Calculated properties

| Compound | Symmetry | System | expt. | Functional | Remark | Result |
|---|---|---|---|---|---|---|
| AlB3N2AsP | Cm | - | - | r2SCAN meta-GGA | doubtful: the cell and its end members may not have kept one structure | mixing enthalpy with respect to Imm2 AlB3N2P2 and Imm2 AlB3N2As2 4.383 meV atom⁻¹ |
| monoclinic ordered W0.5Mo0.5Si2(100) surface | No. 12 | 15.6 Å film | - | GGA-PBEsol | - | DOS within ~0.2 eV of E_F 0.289 states/eV per atom |
| L11 PdPt(11-20) surface | - | 5.6 Å film | - | r2SCAN meta-GGA | - | DOS within ~0.2 eV of E_F 1.789 states/eV per atom |
| rutile-type silicon(IV) oxide(001) surface | - | 4.0 Å film | SiO2 (amorphous): electron affinity 0.9 eV (298 K) | r2SCAN+D3(BJ) | - | CBM depth below vacuum 4.37 eV |